## reaction Ti(CH3CH(CH3)O)2(NH2)* → Ti(CH3CH(CH3)O)2(NH)* + H* on N/Ti-terminated TiN(100)
harmonic transition-state theory on optB88-vdW//rev-vdW-DF2 results
remark: the same calculation in rev-vdW-DF2 missed its lab check on barriers
log10 of the forward rate constant in s⁻¹ (200 °C): 4.5
log10 of the forward rate constant in s⁻¹ (300 °C): 6.0
log10 of the forward rate constant in s⁻¹ (400 °C): 7.1
log10 of the backward rate constant in s⁻¹ (300 °C, per site at unit coverages): 7.7